With r2SCAN, we obtain for a (111)-oriented surface of Ti-V-Ir compound Ti$_2$VIr [#40] (terminated by 2 Ti over 2 Ir) a workfunction of 3.63 eV. Calculations on a (0001)-oriented surface of La-Pt-In compound LaPt$_2$In [#194] (terminated by a half-occupied layer of In over Pt) with r2SCAN yield a workfunction of 4.01 eV. With r2SCAN with HSE06 band edges, we obtain for an interstitial hydrogen atom in Ba$_5$SrO$_6$ (barium strontium oxide) [#12] an E(+1/-1) - E$_{VBM}$ of 2.75 eV and an E$_{CBM}$ - E(+1/-1) of 0.73 eV. With r2SCAN+rVV10 with HSE06 band edges, we obtain for an antimony self-interstitial in wurtzite gallium antimonide [#186] an E(+1/0) - E$_{VBM}$ of 0.23 eV, an E$_{CBM}$ - E(+1/0) of 0.51 eV, an E(0/-1) - E$_{VBM}$ of 0.60 eV and an E$_{CBM}$ - E(0/-1) of 0.14 eV.